manganese(II) oxide (MnO) (space group R-3m, #166), neutral O interstitial ($\mathrm{O_{i}}$), 28 atoms/cell
functional: DFT-r2SCAN
greatest distance moved by any host atom: 0.569 Å

(11-20) ordered Ga$_{0.25}$Al$_{0.75}$As surface (space group P-3m1, #164), 9.3 Å thick layer
functional: DFT-PBEsol
average nearest-neighbour interatomic distance: 2.462 Å
distance between the top and bottom atomic planes of the slab: 9.810 Å
closest atom–atom distance: 2.386 Å

alpha-molybdenum trichloride (space group C2/m, #12), substitutional S on the Cl site (SCl) (site 1 of 2), 1 of 24 replaced
functional: rVV10
cell length a: 6.141 Å
cell parameter along the b axis: 9.861 Å
c: 6.285 Å
⟨d⟩ from the doped site to its 2 NNs: 2.274 Å
relative variation of the volume per atom: -0.197 %

(11-20) ferroelectric lithium tantalate surface (space group R3c, #161), 10.3 Å thick layer
functional: DFT-PBEsol
ionization energy: 6.8 eV